When SiGe(110)/InGaN2(100) [wurtzite (11-20)] is calculated with r2SCAN+rVV10 with HSE06 band edges, the valence band step from the substrate to the film is 1.35 eV and the conduction band step from the substrate to the film is 0.759 eV.
When AlGaAs2(112) [zincblende (110)]/MoSe2(0001) is calculated with r2SCAN+rVV10 with HSE06 band edges, the valence band step from the substrate to the film is -0.176 eV and the conduction band step from the substrate to the film is 0.172 eV.